DFT results

crystal & symmetry & system & theory & remark & result \\
\hline
KAl6O2N5 & P-4m2, no. 115 & - & r2SCAN+rVV10 & - & bulk modulus 153 GPa \\
V16Mo16O87Te & Cm, no. 8 & - & DFT-HSE06 & - & calculated band gap 1.3 eV \\
Ga3Al4SbAs4P2 & Imm2, no. 44 & (110) facet & DFT-r2SCAN & - & surface energy σ 0.9 J m⁻² \\
VO[BO2F(OH)] & P-1, no. 2 & (110) facet & r2SCAN+U+rVV10 & perhaps lowered by a distortion & surface energy σ 0.3 J m⁻² \\
SrLaNiCu2 & Cmcm, no. 63 & (010) facet & RPBE & on (010), next to La, Ni and Sr & Ea(N2(g) dissociative adsorption, RPBE) 0.14 eV; RPBE energy barrier for N2 dissociation from the molecularly adsorbed state 0.96 eV; transition-state energy ETS for dissociative adsorption of N2 with the RPBE functional 0.14 eV \\
Y3Hf3TiN8 & R-3m & - & DFT-r2SCAN & - & bulk modulus 208 GPa \\
TbY3Au2As4 & P6_3/mmc, no. 194 & (11-20) facet & DFT-r2SCAN & - & surface energy σ 1.2 J m⁻² \\
W5TcAs12 & P-1, no. 2 & - & DFT-r2SCAN & - & energy above the convex hull of competing phases 36 meV atom⁻¹; DOS(EF) 0.35 per eV per atom \\
ReIr & P-6m2, no. 187 & (10-11) facet & DFT-r2SCAN & - & surface energy σ 3.5 J m⁻² \\
Zn2SiS4 & C2, no. 5 & - & DFT-r2SCAN & - & volume per atom 21 A^3/atom \\
beta-NaFeO2-type ZnGeN2 & - & - & NEVPT2 & - & Co(II) ⁴T1(F) d–d band energy 0.95 eV; Co²⁺ ⁴T_1(P) band position 2.45 eV \\
half-Heusler ZrIrAs & - & - & DFT-r2SCAN & - & enthalpy of formation -1.1 eV/atom \\
B2AsP & Pmc2_1, no. 26 & - & DFT-HSE06 & - & calculated Eg^dir 1.77 eV; calculated electronic band gap Eg with SOC included 1.47 eV \\
Ba2Si & Pnma & - & DFT-PBEsol & - & volume per atom 36 A^3/atom \\
Ru2B & P6_3/mmc, no. 194 & (0001) facet & DFT-r2SCAN & - & E_vac − EF 4.2 eV \\
FrLi3Al8Sb4Te8 & I-4m2, no. 119 & (001) facet & band alignment in G0W0 (on r2SCAN's bands) & - & G₀W₀ ionisation potential (IP) 2.63 eV; one-shot GW electron affinity at the most stable facet 0.32 eV \\
Lu2YScC3 & P2221 & - & r2SCAN+rVV10 & - & shear modulus of elasticity 46 GPa; elastic modulus 118 GPa \\
ThPt3 & Pm-3m, no. 221 & - & r2SCAN, harmonic & - & lowest zone-center optical phonon frequency from r2SCAN (imaginary modes shown as negative) 91 cm⁻¹; ω_max(Γ) (r2SCAN, no LO-TO splitting) 139 cm⁻¹; lowest cell-doubling phonon frequency (r2SCAN, negative if imaginary) 62 cm⁻¹; softest unstable phonon frequency calculated with the r2SCAN functional (negative, or 0 if there is none) 0 cm⁻¹; highest phonon frequency calculated with r2SCAN 150 cm⁻¹; r²SCAN mean phonon frequency 99 cm⁻¹ \\
LiZn2AlO4 & Pmn21 & - & DFT-HSE06 & - & enthalpy of formation -2.2 eV/atom \\
BeSiAs2 & Pca2_1, no. 29 & - & DD-RSH-CAM with spin-orbit coupling & - & calculated DD-RSH-CAM direct–fundamental gap difference Eg,dir − Eg 0.06 eV \\
Ni2PtRhO8 & P2/m & (10-1) surface & DFT-r2SCAN & - & E_vac − EF 7.3 eV \\
Ni3Ti-type TiPd3 & - & - & DFT-r2SCAN & - & density 10.33 g/cm³; energy above the convex hull of competing phases -83 meV atom⁻¹; cohesive energy per atom 4.90 eV/atom; DOS(EF) 0.31 per eV per atom \\
Pt3Ga2Si4 & P4/mbm, no. 127 & - & DFT-r2SCAN & - & shear modulus of elasticity 49 GPa; elastic modulus 134 GPa \\
Ag16Cd7PdGe8S32 & P1 & - & HSEsol & - & volume per atom 22 A^3/atom \\
TiO(NO3)2 & C2/c & (100) surface & r2SCAN+U+rVV10 & - & ionization energy 8.6 eV \\
IrPt & Pmmn, no. 59 & - & revTPSS & - & density 22.17 g/cm³; DOS(EF) 1.22 per eV per atom \\
Fe2Si & P-3m1 & - & DFT-r2SCAN & - & volume per atom 11 A^3/atom \\
Ni2VSn & I4/mmm & - & DFT-r2SCAN & - & enthalpy of formation -0.1 eV/atom \\
Gd2NH3 & I-42d & - & DFT-r2SCAN & - & shear modulus of elasticity 53 GPa; elastic modulus 130 GPa \\
Fe6AlGe & P4/mmm, no. 123 & - & DFT-r2SCAN & - & bulk modulus 159 GPa \\
Fe(SCN)2 & C2/m, no. 12 & - & r2SCAN+rVV10 & - & barrier height for layer gliding 3.38 meV/Å^2 \\
LaTeF & P4/nmm, no. 129 & - & r2SCAN+rVV10 & - & density 6.77 g/cm³; energy above the convex hull of competing phases 44 meV atom⁻¹; cohesive energy per atom 5.59 eV/atom \\